crystal & symmetry & system & theory & median free path (heat carriers) [nm] & median speed (heat carriers) [km/s] & median lifetime (heat carriers) [ps] \\
\hline
trigonal Sc$_2$CF$_2$ & P$\bar{3}$m1 & at a temperature of 300 K & r2SCAN+rVV10 & 14 & 4.6 & 2.7 \\
trigonal GaRbPH & P3m1 & at a temperature of 300 K & DFT-r2SCAN & 12 & 2.2 & 5.9 \\
orthorhombic InAsS$_3$ & Pnma & at a temperature of 300 K & r2SCAN+rVV10 & 14 & 1.9 & 7.3 \\
diopside-type MgCaGe$_2$O$_6$ & - & at a temperature of 300 K & DFT-r2SCAN & 26 & 3.3 & 7.3 \\
monoclinic CdSrB$_2$O$_5$ & C2/c & at a temperature of 600 K & DFT-r2SCAN & 12 & 2.5 & 4.3 \\
hexagonal germanium selenide & - & at a temperature of 300 K & r2SCAN+rVV10 & 31 & 1.9 & 13 \\
monoclinic FeCa$_2$N$_2$ & C2/m & at a temperature of 600 K & DFT-r2SCAN & 18 & 3.5 & 4.6 \\
hexagonal Y2O2S & P-3m1 & at 300 K & DFT-r2SCAN & 57 & 3.4 & 17 \\
hexagonal CsGa$_3$Se$_2$O$_6$F$_6$ & P6$_3$mc & at a temperature of 600 K & DFT-r2SCAN & 11 & 1.9 & 7.2 \\
orthorhombic ordered TiGe$_{0.5}$Si$_{1.5}$ & C222$_1$ & at a temperature of 600 K & DFT-r2SCAN & 32 & 4.0 & 6.6 \\
orthorhombic In$_2$Ca$_5$P$_6$ & Pbam & at a temperature of 600 K & DFT-r2SCAN & 16 & 2.9 & 4.6 \\
trigonal MnCaSbO$_6$ & P$\bar{3}$1c & at a temperature of 300 K & r2SCAN+U & 26 & 2.9 & 7.8 \\
cubic Cr$_4$MgCuSe$_8$ & F$\bar{4}$3m & at a temperature of 600 K & DFT-r2SCAN & 43 & 2.1 & 15 \\
tetragonal MnLiAs & P4/nmm & at a temperature of 300 K & DFT-r2SCAN & 43 & 2.6 & 17 \\
Ba3Al2As4 & Pnma & at 300 K & r2SCAN+rVV10 & 38 & 2.1 & 15 \\
hexagonal MgS (magnesium sulfide) & P6$_3$mc & at a temperature of 600 K & DFT-r2SCAN & 25 & 3.2 & 6.9 \\
orthorhombic Ca$_3$GeO & Pnma & at a temperature of 300 K & DFT-r2SCAN & 3.6 & 2.2 & 1.8 \\
orthorhombic Y$_2$CaTe$_4$ & Imma & at a temperature of 600 K & r2SCAN+rVV10 & 18 & 1.7 & 10 \\
alpha-Ga$_4$GeO$_8$ & - & at a temperature of 600 K & DFT-r2SCAN & 22 & 3.6 & 5.7 \\
D022 vanadium trialuminide & - & at a temperature of 300 K & DFT-r2SCAN & 40 & 3.9 & 11 \\
CrGeWO6 & P42nm & at 600 K & r2SCAN+U & 60 & 3.7 & 14 \\
Ga2SiSe & I-42d & at 600 K & DFT-r2SCAN & 51 & 2.5 & 18 \\
Na$_2$CoS$_2$ & Ibam, no. 72 & at 300 K & DFT-r2SCAN & 13 & 2.2 & 5.3 \\
cubic Fe$_2$Cu$_3$CaSb$_2$O$_{12}$ & Pn$\bar{3}$ & at a temperature of 600 K & r2SCAN+U & 27 & 3.8 & 5.7 \\